Calculated properties

alpha-ZrNCl [Pmmn] by rev-vdW-DF2 => crystal density 3.93 g cm⁻³, energy relative to the most stable decomposition products 56 meV per atom
TlBr₂F [#12] by r2SCAN+rVV10 => crystal density 5.43 g cm⁻³, energy relative to the most stable decomposition products 43 meV per atom, E_coh per atom 2.58 eV per atom
AgCu2TaS4 [P-42m] by r²SCAN => crystal density 4.93 g cm⁻³, energy relative to the most stable decomposition products -10 meV per atom, E_coh per atom 4.49 eV per atom
PbTiS₂ [#166] by PBEsol => crystal density 6.22 g cm⁻³, D(E_F) 0.53 per eV per atom
Li2MgGa2 [R-3m] by r²SCAN => crystal density 3.69 g cm⁻³, E_coh per atom 2.33 eV per atom, D(E_F) 0.192 per eV per atom
Mg2ZnTeO6 [P-1] by r²SCAN => crystal density 5.02 g cm⁻³, energy relative to the most stable decomposition products 11 meV per atom, E_coh per atom 4.46 eV per atom
LiSn [#198] by r²SCAN => crystal density 4.94 g cm⁻³, E_coh per atom 2.65 eV per atom, D(E_F) 0.365 per eV per atom
KAgZnS₂ [#156] by r²SCAN => crystal density 4.04 g cm⁻³, E_coh per atom 3.01 eV per atom
CsInSBr₂ [#14] by r2SCAN+rVV10 => crystal density 4.05 g cm⁻³, E_coh per atom 3.18 eV per atom
ZrCuSiAs-type LaMnAsO by r²SCAN => crystal density 6.15 g cm⁻³, energy relative to the most stable decomposition products -190 meV per atom, E_coh per atom 5.42 eV per atom
PaHO [#216] by r²SCAN => crystal density 10.66 g cm⁻³, energy relative to the most stable decomposition products 92 meV per atom, E_coh per atom 5.86 eV per atom, D(E_F) 0.24 per eV per atom
BaRuSb3 [I4mm] by r2SCAN+rVV10 => crystal density 7.61 g cm⁻³, energy relative to the most stable decomposition products 79 meV per atom, E_coh per atom 4.05 eV per atom, D(E_F) 0.46 per eV per atom
BaIrB [Cmce] by r²SCAN => crystal density 8.74 g cm⁻³, E_coh per atom 5.65 eV per atom, D(E_F) 0.342 per eV per atom
Li₄UO₅ [#87] by r2SCAN+U => crystal density 5.77 g cm⁻³, energy relative to the most stable decomposition products -19 meV per atom
Y₅GaGe₂ [#63] by r²SCAN => crystal density 5.34 g cm⁻³, energy relative to the most stable decomposition products -3 meV per atom, E_coh per atom 4.72 eV per atom, D(E_F) 0.43 per eV per atom
TlTaI2Cl6 [P-1] by r2SCAN+rVV10 => crystal density 4.70 g cm⁻³, energy relative to the most stable decomposition products 38 meV per atom, E_coh per atom 3.39 eV per atom
ordered GeBr₀.₅Cl₁.₅ [#4] by optB88-vdW => crystal density 3.39 g cm⁻³
PbTh₂N₂ [#139] by r²SCAN => crystal density 9.71 g cm⁻³, E_coh per atom 6.41 eV per atom, D(E_F) 0.458 per eV per atom
Tl2Mg3Te4 [Pm] by r2SCAN+rVV10 => crystal density 5.35 g cm⁻³, E_coh per atom 2.97 eV per atom
triclinic cupric tungstate by r²SCAN => crystal density 7.74 g cm⁻³, energy relative to the most stable decomposition products 2 meV per atom, E_coh per atom 5.65 eV per atom; vs measured: density = 7.5 g/cm³ (298 K)
KZrO₂ [#166] by r²SCAN => crystal density 4.77 g cm⁻³, energy relative to the most stable decomposition products 189 meV per atom, E_coh per atom 5.67 eV per atom, D(E_F) 0.34 per eV per atom
TlPt₃O₄ [#225] by r²SCAN => crystal density 12.48 g cm⁻³, energy relative to the most stable decomposition products -32 meV per atom, E_coh per atom 4.49 eV per atom
zirconium monohydride [#129] by r²SCAN => crystal density 5.79 g cm⁻³, E_coh per atom 4.41 eV per atom, D(E_F) 0.556 per eV per atom
NaSrBiI₂ [#129] by r2SCAN+rVV10 => crystal density 5.51 g cm⁻³, energy relative to the most stable decomposition products 9 meV per atom, E_coh per atom 3.09 eV per atom, D(E_F) 0.10 per eV per atom
KTaSe₂ [#194] by r²SCAN => crystal density 6.94 g cm⁻³, E_coh per atom 4.55 eV per atom
Tl₂P₂S₆ [#71] by r2SCAN+rVV10 => crystal density 4.54 g cm⁻³, E_coh per atom 3.44 eV per atom
1T-titanium(IV) telluride by r2SCAN+D3 => crystal density 6.20 g cm⁻³, D(E_F) 0.42 per eV per atom; vs measured: density = 6.26 g/cm³ (CdI2 type, X-ray diffraction)
CuTh₂N₃ [#166] by r²SCAN => crystal density 8.94 g cm⁻³, E_coh per atom 6.38 eV per atom
Ti₂TaAgCd [#42] by r²SCAN => crystal density 9.19 g cm⁻³, energy relative to the most stable decomposition products 63 meV per atom, E_coh per atom 4.25 eV per atom, D(E_F) 0.93 per eV per atom
double perovskite Pb₂MgTeO₆ [#225] by r²SCAN => crystal density 8.64 g cm⁻³, energy relative to the most stable decomposition products 6 meV per atom, E_coh per atom 4.28 eV per atom
SrPb₂Cl₆ [#157] by vdW-DF-cx => crystal density 5.24 g cm⁻³
CuC₆N₄H₈ [#43] by r²SCAN => crystal density 1.72 g cm⁻³, energy relative to the most stable decomposition products 189 meV per atom, E_coh per atom 4.61 eV per atom